Calculated properties

Formula  Symmetry  Case  Theory  Remark  Result
(2×2)-O/Ru(0001), 0.25 ML in hcp hollow sites  -  band of the in-plane vibration of H bonded to three Ru (the lower in wavenumber of 2 such; one mode per cell) at the reacting site after the step RuCp2 → C10H9Ru* + H* (RuCp2 dissociates at a C-H bond of a ring), 1.0 nm² cell  r2SCAN+rVV10  such values missed their lab check in r2SCAN+rVV10; the product may have lower forms  harmonic wavenumber 698 cm-1; harmonic wavenumber with D in place of H 493 cm-1
Si on Hf's site near the interface of monoclinic HfO2(001) on amorphous SiO2  -  0.4 Å into the monoclinic HfO2 from interface 2, at a site bonded to 7 O  TASK  one site in one model; includes a wider rearrangement of the stack; not converged with the cell's size; the same calculation in HSE06 missed its lab check  effective correlation energy U (charge -1) -0.23 eV
a-InGaZnO4 obtained at a quenching rate of 3 K ps⁻¹  -  hydroxyl's O at interstitial H (charge +1)  r2SCAN ΔSCF  a learned potential made the glass; without the cell's charged background, about 0.2 eV higher per unit of positive charge; some sites include a lasting rearrangement of the glass  core-level O 1s binding-energy shift (relative to its element's mean in the defect-free film, mean over 33 sites) 1.26 eV; core-level O 1s binding-energy shift (relative to its element's mean in the defect-free film, lowest of 33 sites) 0.74 eV; core-level O 1s binding-energy shift (relative to its element's mean in the defect-free film, highest of 33 sites) 1.81 eV; core-level O 1s binding-energy shift (relative to its element's mean in the defect-free film, mean over the 3 sites where it's bonded to 2 In) 1.10 eV; core-level O 1s binding-energy shift (relative to its element's mean in the defect-free film, mean over the 5 sites where it's bonded to 2 In and 1 Zn) 1.53 eV; core-level O 1s binding-energy shift (relative to its element's mean in the defect-free film, mean over the 4 sites where it's bonded to 1 In and 1 Ga) 1.07 eV
protonolysis reaction W(CH3)4(NH2)2(g) + NH3(g) → W(CH3)3(NH2)3(g) + CH4(g)  -  -  r2SCAN-D4//ωB97X-D3(BJ)  the same calculation in ωB97M-V missed its lab check on transition metals' reaction enthalpies  reaction enthalpy at 298 K -105.5 kJ/mol
(2×1)-reconstructed diamond(100) surface, each dimer carbon bonded to a single H  -  etch step (*C)2(*CH)CH + HCl(g) → (*C)2(*CH)CCl + H2(g) (HCl replacing H), 1.01 nm² cell  RPBE//r2SCAN+rVV10  not checked against measurements  adsorption energy before reaction (negative if bound) 0.07 eV; reaction energy (from the separated reactants to the separated products) 0.94 eV; reaction energy (from the separated reactants to the adsorbed products, before desorption) 0.96 eV; desorption energy of the gaseous product -0.03 eV
Si(110), with one H on each top Si atom  -  etch step (*Si)(*SiH)2Si• + CH3Cl(g) → (*Si)(*SiH)2SiCl + CH3(g) (the dangling bond taking Cl from CH3Cl), 1.25 nm² cell  HSE06-D3(BJ)//r2SCAN+rVV10 with a CCSD(T) cluster correction  this method missed its lab check on barriers; semilocal DFT tends to lower or remove radicals' barriers  activation barrier (from the adsorbed state) 0.54 eV; transition-state energy (relative to the separated reactants) 0.32 eV; reverse barrier (from the adsorbed products) 0.98 eV; overall barrier (largest rise from any state to a later one, desorption included) 0.54 eV
clean TiN(100) surface  -  ordered monolayer of the carboxylic acid C8H8O2 (R-COOH → RCOO* + ½ H2, R = benzyl), 3.2 molecules per nm², 2 per cell  rev-vdW-DF2  this kind of calculation missed its lab check  monolayer thickness (from the uncoated surface's top atom to the molecules', not counting H) 6.3 Å
shorted MFM stack of CoAl(110)/o-ZrO2(001) (Pca21)/CoAl(110)  -  8 cation planes thick, CsCl-type CoAl strained to fit the film, abrupt single-domain model, polarization counted from cubic fluorite  RPBE on r2SCAN+rVV10 geometries  the same calculation in HSE06 missed its lab check; the electrode is strained by up to 6.5%; sensitive to spin  electron barrier (interface that the polarization points away from) 0.96 eV; electron barrier (interface that the polarization points toward) 2.02 eV; hole barrier (interface that the polarization points toward) 1.93 eV
individual Zr adatom at the Rh(111) B-step with triangular microfacets  -  -  r2SCAN+rVV10  this method missed its lab check on barriers; the slab's magnetism may be an artefact  hopping barrier on the upper terrace 0.303 eV; hopping barrier along the step's foot 0.323 eV; barrier for descending the step by a hop, from its upper edge 0.947 eV; Ehrlich-Schwoebel barrier by a hop (descent saddle less terrace saddle) 0.845 eV; barrier for descending the step by exchange, from its upper edge 0.258 eV; Ehrlich-Schwoebel barrier by exchange (descent saddle less terrace saddle) 0.155 eV
uncovered (111) face of CoSi2 with a terminal silicon–cobalt–silicon trilayer  -  Cl atom (bonded to Si of the surface) of reacted WOCl4 (split into Cl2OW (on Co and Si), Cl (on Si) and Cl (on Co and Si)), coverage 0.91 per nm²  r2SCAN ΔSCF on r2SCAN+rVV10 geometries  its lab check passed, but had no case like this; other products may be lower  core-level Cl 2p3/2 binding energy (from the Fermi level, calibrated to one measured line) 199.03 eV
wurtzite AlN  P63mc  C on N's site next to C on N's site, charge +3, spin 1/2, about Cs symmetry, nucleus: Al with 4 N at 1.87 to 1.91 Å, 3.8 Å from the atom with the most spin, mean of 2 alike  HSE06  the isotropic part lacks core polarization  isotropic ²⁷Al hyperfine coupling a 4.69 MHz; axial ²⁷Al hyperfine coupling b (A∥ = a + 2b) 0.41 MHz
pristine (0001) facet of α-phase Al2O3  -  N atom (bonded to 2 C and Ta, and to Al of the surface; one of 2 alike) of intact adsorbed Ta(NtBu)(NEt2)3, coverage 0.73 per nm²  HSE06 ΔSCF on r2SCAN+rVV10 geometries  not checked against measurements; partly dissociated, with a bond stretched by over 18%  core-level N 1s binding-energy shift (relative to N bonded to 2 C and Ta in gaseous Ta(NtBu)(NEt2)3) 0.32 eV
the reaction H2* → 2 H* on Mo(110) precovered with 1.7 acac per nm²  -  1.75 nm² cell, acac: acetylacetonate  rev-vdW-DF2  not checked against measurements; the search may have missed a lower arrangement of the layer  reaction energy (each species adsorbed separately) -1.13 eV
zinc-blende ZnS(110), with one H2S for each top Zn, a third of them split into SH and H  -  band of the S-H stretch of hydrogen-bonded SH2 bonded to Zn (the higher in wavenumber of 2 such; one mode per cell) at the reacting site before the step S-H* + MoO2Cl2 → S-MoO2Cl* + HCl, 1.2 nm² cell  PBEsol  not checked against measurements  infrared intensity (per cell, field normal to the surface) 40 km/mol
alpha-quartz SiO2  -  gallium–potassium defect pair (Ga_{Si}–K_{i}), charge +1, spin 1/2, about C1 symmetry, nucleus: Si with 4 O at 1.59 to 1.69 Å, 1.69 Å from the atom with the most spin  r2SCAN on HSE06 geometries  HSE06, which gave the structure, may spread the hole too far; the isotropic part lacks core polarization  isotropic ²⁹Si hyperfine coupling a 26.2 MHz; axial ²⁹Si hyperfine coupling b (A∥ = a + 2b) -0.58 MHz
gaseous MoCl5(SH)  -  name: pentachloro(sulfanyl)molybdenum  ωB97M-V//ωB97X-D3(BJ)  not checked against measurements  adiabatic electron affinity 4.83 eV